Calculated properties

With r²SCAN+rVV10, we obtain for the (311) surface of Ti3Zn3O (Fd-3m) a specific surface energy of 2.19 J m⁻². With r2SCAN meta-GGA, we obtain for the (21-30) surface of ThSi2 (P6/mmm) a specific surface energy of 0.98 J m⁻². Calculations on the (0001) surface of Hf6PtAl2 (P-62m) with r2SCAN meta-GGA yield a specific surface energy of 2.07 J m⁻². With r2SCAN meta-GGA, we obtain for the (112) surface of DyPaO4 (I41/amd) a specific surface energy of 0.97 J m⁻². Calculations on the (112̄0) surface plane of Hf₆NiBi₂ (No. 189) (nonmagnetic calculation) with r2SCAN meta-GGA yield a specific surface energy of 1.50 J m⁻². With r2SCAN meta-GGA, we obtain for the (411) surface plane of Fe₇Rh (No. 229) a specific surface energy of 2.56 J m⁻². Calculations on the (102) surface of Cu3AsTe4 (I-42m) with r²SCAN+rVV10 yield a specific surface energy of 0.44 J m⁻². Calculations on the (11-23) surface of Mg2OsCu3 (R-3m) with r2SCAN meta-GGA yield a specific surface energy of 1.58 J m⁻².